First-principles data

formula; space group; case; functional; result
SnSi5; I-4m2; +3.6% uniaxial strain along [110]; PET-OMAD-S (machine-learned potential); "strain energy 7.087 meV/atom; tension-positive uniaxial stress 2.986 GPa"
PbSiGe6; I-4; +2% biaxial strain in the (001) plane; hybrid DFT (HSE06); "strain energy 7.168 meV/atom; average in-plane normal stress (+ tensile, − compressive) 2.272 GPa"